[r2SCAN] rock-salt SiC (space group Fm-3m), no spin: density = 4.08 g/cm³, cohesive energy = 5.62 eV/atom, states at Fermi level = 0.123 per eV per atom [experiment: SiC (3C, F-43m): cohesive energy 1239.9 kJ/mol, or 6.4254 eV per atom (298 K, enthalpy of atomisation from thermochemical data); SiC (4-layer polytype, P63mc): density 3.21 g/cm³ (ceramic, sintered, mixed 4H/6H, powder with 0.6 wt% O)]
[r2SCAN] U2RuC2 (space group I4/mmm): density = 13.41 g/cm³, energy above competing phases = -49 meV/atom, cohesive energy = 6.82 eV/atom, states at Fermi level = 0.52 per eV per atom
[r2SCAN+rVV10] MgAl₂H₈ (space group P3̄m1): density = 1.07 g/cm³, energy above competing phases = 56 meV/atom, cohesive energy = 2.62 eV/atom [experiment: density 1.1 g/cm³]
[r2SCAN+D4] (As₄S₄)(SI₂) (space group P1): density = 3.45 g/cm³, energy above competing phases = 133 meV/atom
[r2SCAN+U] BaVO3 (space group P4mm): density = 6.16 g/cm³, energy above competing phases = 91 meV/atom
[r2SCAN] LiZn₂InSe₄ (space group P4̄2m): density = 4.88 g/cm³, energy above competing phases = 10 meV/atom, cohesive energy = 3.07 eV/atom
[PBE] Ba₄AuPbBi (space group I2₁2₁2₁): density = 6.47 g/cm³, energy above competing phases = 54 meV/atom, cohesive energy = 3.00 eV/atom, states at Fermi level = 0.21 per eV per atom
[r2SCAN] KLi₃Br₄ (space group P6₃mc): density = 2.61 g/cm³, energy above competing phases = 58 meV/atom, cohesive energy = 3.11 eV/atom